Computed values

rev-vdW-DF2 gives CH3 on the bare tungsten (110) surface (associative (non-dissociative) adsorption at 0.88 nm⁻²) a shortest bond length between an C atom of the adsorbate and an W atom of the surface of 2.28 Å.